{"formula": "Ni4Y2GeSb3", "sg": "P-4m2, No. 115", "xc": "r2SCAN", "mean interband ε2 from 800 to 2500 nm": 26}
{"formula": "Pd12MgLa3", "sg": "P4/mmm, No. 123", "xc": "r2SCAN", "mean interband ε2 from 800 to 2500 nm": 12}
{"formula": "ordered Ba0.5Sr0.5Si", "sg": "Pmc21, No. 26", "xc": "r2SCAN", "mean interband ε2 from 800 to 2500 nm": 11}
{"formula": "Al3ZnSc3Ge2", "sg": "P-62m, No. 189", "xc": "r2SCAN", "mean interband ε2 from 800 to 2500 nm": 27}
{"formula": "In2Ni8As", "sg": "P4/mmm, No. 123", "xc": "r2SCAN", "mean interband ε2 from 800 to 2500 nm": 61}
{"formula": "Al3Ga2Ba3", "sg": "Cmcm, No. 63", "xc": "r2SCAN", "mean interband ε2 from 800 to 2500 nm": 21}
{"formula": "Ca3Pd7P4", "sg": "C2/m", "xc": "r2SCAN", "mean interband ε2 from 800 to 2500 nm": 30}
{"formula": "Ir2Sc3Si4", "sg": "C2/m, No. 12", "xc": "r2SCAN", "mean interband ε2 from 800 to 2500 nm": 29}
{"formula": "Pd2CaAsP", "sg": "I4mm, No. 107", "xc": "r2SCAN", "mean interband ε2 from 800 to 2500 nm": 14}
{"formula": "Ga2La2Te", "sg": "R-3m, No. 166", "xc": "r²SCAN+rVV10", "mean interband ε2 from 800 to 2500 nm": 15}
{"formula": "ZnAuHf", "sg": "P63/mmc, No. 194", "xc": "r2SCAN", "mean interband ε2 from 800 to 2500 nm": 27}
{"formula": "Hf2CTe", "sg": "P63/mmc", "xc": "r2SCAN", "mean interband ε2 from 800 to 2500 nm": 29}
{"formula": "GaY4TeSe2", "sg": "P2/m, No. 10", "xc": "r²SCAN+rVV10", "mean interband ε2 from 800 to 2500 nm": 15}
{"formula": "ZnAgHf4", "sg": "P4/mmm, No. 123", "xc": "r2SCAN", "mean interband ε2 from 800 to 2500 nm": 30}
{"formula": "InZnHfMg", "sg": "Pmmm, No. 47", "xc": "r2SCAN", "mean interband ε2 from 800 to 2500 nm": 21}
{"formula": "Al6Zr5Sc", "sg": "Immm, No. 71", "xc": "r2SCAN", "mean interband ε2 from 800 to 2500 nm": 29}
{"formula": "RhY4Se2S", "sg": "P2/m, No. 10", "xc": "r2SCAN", "mean interband ε2 from 800 to 2500 nm": 16}
{"formula": "MoTaSb", "sg": "P4/nmm, No. 129", "xc": "r²SCAN+rVV10", "mean interband ε2 from 800 to 2500 nm": 38}
{"formula": "Ba2Al7Ge", "sg": "P-4m2", "xc": "r2SCAN", "mean interband ε2 from 800 to 2500 nm": 26}
{"formula": "MAX-phase Ti2GeC", "xc": "r2SCAN", "mean interband ε2 from 800 to 2500 nm": 24}
{"formula": "HfZr8", "sg": "P6/mmm", "xc": "r2SCAN", "mean interband ε2 from 800 to 2500 nm": 41}
{"formula": "Au4Cu2Pd3", "sg": "C2/m, No. 12", "xc": "r2SCAN", "mean interband ε2 from 800 to 2500 nm": 32}
{"formula": "NiY4TeSe2", "sg": "P2/m, No. 10", "xc": "r²SCAN+rVV10", "mean interband ε2 from 800 to 2500 nm": 17}
{"formula": "TaY3B7", "sg": "Cmcm, No. 63", "xc": "r2SCAN", "mean interband ε2 from 800 to 2500 nm": 23}
{"formula": "Pd3Sr4P", "sg": "Pmm2, No. 25", "xc": "r2SCAN", "mean interband ε2 from 800 to 2500 nm": 22}
{"formula": "Co2Pd", "sg": "I4/mmm", "xc": "r2SCAN", "mean interband ε2 from 800 to 2500 nm": 42}
{"formula": "Ti8CN7", "sg": "Fm-3m, No. 225", "xc": "r2SCAN", "mean interband ε2 from 800 to 2500 nm": 15}
{"formula": "Rh6SrSb4", "sg": "P-6m2, No. 187", "xc": "r2SCAN", "mean interband ε2 from 800 to 2500 nm": 26}
{"formula": "SrCuSi2", "sg": "Pnma", "xc": "r2SCAN", "mean interband ε2 from 800 to 2500 nm": 19}
{"formula": "CuRh2Si", "sg": "P4/mmm, No. 123", "xc": "r2SCAN", "mean interband ε2 from 800 to 2500 nm": 24}
{"formula": "Y6RhAl2", "sg": "P-62m", "xc": "r2SCAN", "mean interband ε2 from 800 to 2500 nm": 31}
{"formula": "Sn4Pd2Ir", "sg": "R-3m, No. 166", "xc": "r2SCAN", "mean interband ε2 from 800 to 2500 nm": 25}